Computed values

When an interstitial O2 molecule in amorphous In-Ga-Zn oxide (In:Ga:Zn = 4:2:3) (at a site beside a void where it rests at charge 0 as a triplet O2 molecule, with O bonded to no metal, and O bonded to In at 2.58 Å) is calculated with HSE06 (relaxed in HSE06) (remark: a learned potential made the glass; not checked against measurements, and a related check on crystals missed; one site in one model), the correlation energy U is 0.24 eV.
We ran HSE06 hybrid DFT on interstitial O in a non-crystalline In-Ga-Zn mixed oxide (In:Ga:Zn = 1:1:2 by moles of metal) (site forming a peroxide in charge state 0, one O bonded to Zn (2.01 Å) and In (2.17 Å), the other to Zn (1.97 Å) and In (2.29 Å)) (remark: a learned potential made the glass; not checked against measurements, and a related check on crystals missed; a single hole may be bound too weakly; one site in one model; includes a lasting rearrangement of the glass) and found that its correlation energy U is -0.64 eV.
When H_i point defect near the interface of a-HfO2 on a-Al2O3 (depth of 0.3 Å in amorphous Al2O3 from interface 2, 1 O neighbor(s) in charge state +1, 2 Hf neighbor(s) in charge state -1) is calculated with r2SCAN meta-GGA (remark: one site in one model; not converged with the cell's size; its depth differs with its charge; the same calculation in HSE06 missed its lab check), the U_eff = E(q+1) + E(q−1) − 2E(q) at q = 0 is -3.52 eV.
We ran HSE06 hybrid DFT on interstitial O in a non-crystalline In-Ga-Zn mixed oxide (In:Ga:Zn = 2:3:1 by moles of metal) (at a site where it rests at charge 0 as a peroxide ion, with O bonded to Ga at 1.94 Å, In at 2.25 Å, Ga at 2.29 Å, and O bonded to In at 2.21 Å, In at 2.35 Å) (remark: a learned potential made the glass; not checked against measurements, and a related check on crystals missed; a single hole may be bound too weakly; one site in one model; a lower form of another sort isn't counted) and found that its correlation energy U is -1.14 eV.
We ran HSE06 (relaxed in HSE06) on interstitial O in amorphous In-Ga oxide (In:Ga = 1:1) (at a site where it rests at charge 0 as a peroxide ion, with O bonded to In at 2.19 Å, In at 2.24 Å, Ga at 2.33 Å, and O bonded to Ga at 1.87 Å, In at 2.36 Å) (remark: a learned potential made the glass; not checked against measurements, and a related check on crystals missed; one site in one model) and found that its correlation energy U is -0.26 eV.
We ran HSE06 hybrid DFT on a hole-induced peroxide defect (self-trapped holes, net charge +2) in amorphous In-Ga-Zn oxide of atomic ratio In:Ga:Zn = 5:1:3 (on atoms within a few Å of an O site at the top of the valence band, originally bonded to Zn at 1.98 Å, Ga at 1.99 Å, Zn at 2.16 Å, In at 2.16 Å) (remark: a learned potential made the glass; not checked against measurements, and a related check on crystals missed; a single hole may be bound too weakly; one site in one model) and found that its correlation energy U is -0.92 eV.
When interstitial O in amorphous In-Ga-Zn oxide (In:Ga:Zn = 3:2:1) (at a site where it rests at charge 0 as a peroxide ion, with O bonded to In at 2.35 Å, In at 2.38 Å, In at 2.44 Å, and O bonded to In at 2.13 Å, In at 2.17 Å, In at 2.43 Å) is calculated with HSE06 hybrid DFT (remark: a learned potential made the glass; not checked against measurements, and a related check on crystals missed; a single hole may be bound too weakly; one site in one model), the correlation energy U is -0.06 eV.
When O vacancy close to the Si(001)/HfO2 interface (amorphous HfO2 side, 0.3 Å from Si/HfO2 interface 1 at the upper Si(001) face, site with 1 Hf and 2 Si as bonded neighbors) is calculated with r2SCAN meta-GGA (remark: one site in one model; the defect moves or rebonds away from this site; a nearby site is lower; a lower structure may be missing; the same calculation in HSE06 missed its lab check), the U_eff = E(q+1) + E(q−1) − 2E(q) at q = +1 is -0.27 eV.
We ran HSE06 hybrid DFT on H_i point defect near the interface of a-ZrO2 on a-Al2O3 (depth of 5.8 Å in amorphous ZrO2 from interface 2, 1 O neighbor(s) in charge state +1, 2 Zr neighbor(s) in charge state -1) (remark: one site in one model; the H stays a proton, with its electrons on the stack's own atoms; this method missed its lab check) and found that its U_eff = E(q+1) + E(q−1) − 2E(q) at q = 0 is -1.20 eV.
When V_O defect in the interface region of a-HfO2 on a-InGaZnO4 (a-InGaZnO4 side, 5.2 Å from interface 2, local coordination 1 Ga + 2 In) is calculated with HISS (remark: one site in one model; includes a wider rearrangement of the stack; not converged with the cell's size; a lower structure may be missing; the same calculation in HSE06 missed its lab check), the U_eff = E(q+1) + E(q−1) − 2E(q) at q = +1 is -1.93 eV.
We ran HISS on N on O's site in amorphous In-Ga oxide (In:Ga = 1:2) (at an O site originally bonded to Ga at 1.87 Å, Ga at 1.88 Å, Ga at 2.04 Å) (remark: a learned potential made the glass; not checked against measurements, and a related check on crystals missed; a single hole may be bound too weakly; one site in one model) and found that its correlation energy U is 0.10 eV.
When O_i defect in amorphous Ga-Zn oxide, cation ratio Ga:Zn = 2:1 (at a site where it rests at charge 0 as a peroxide ion, with O bonded to Ga at 1.92 Å, Zn at 1.96 Å, and O bonded to Ga at 1.87 Å) is calculated with HSE06 (relaxed in HSE06) (remark: a learned potential made the glass; not checked against measurements, and a related check on crystals missed; one site in one model; a lower form of another sort isn't counted), the correlation energy U is -0.50 eV.
When the oxygen vacancy near the interface of nitridation-treated SiO2 on the polar surfaces of 4H-SiC (in amorphous SiO2, 3.9 Å from interface 1 (nitrided SiO2 on Si-face 4H-SiC(0001)), site bonded to 2 Si) is calculated with TASK (remark: one site in one model; the same calculation in HSE06 missed its lab check), the U_eff = E(q+1) + E(q−1) − 2E(q) at q = 0 is 4.15 eV.
We ran HISS on interstitial H near the interface of GeO2 on Ge(001) (4.2 Å into the Ge from interface 1, bonded to 2 Ge at charge +1, bonded to 1 Ge at charge -1) (remark: one site in one model; its rebonding leaves an atom further out short of a bond; the same calculation in HSE06 missed its lab check) and found that its U_eff = E(q+1) + E(q−1) − 2E(q) at q = 0 is -0.02 eV.
We ran HISS on N on O's site in amorphous Ga2O3 (at an O site originally bonded to Ga at 1.83 Å, Ga at 1.91 Å, Ga at 1.92 Å) (remark: a learned potential made the glass; not checked against measurements, and a related check on crystals missed; a single hole may be bound too weakly; one site in one model) and found that its correlation energy U is 0.96 eV.
We ran TASK on an O vacancy near the interface of ZrO2/SiO2 on Si(001) (2.2 Å into the amorphous SiO2 from interface 1, the upper (001) face of Si against SiO2, at a site bonded to 2 Si) (remark: one site in one model; not converged with the cell's size; the same calculation in HSE06 missed its lab check) and found that its U_eff = E(q+1) + E(q−1) − 2E(q) at q = +1 is 0.66 eV.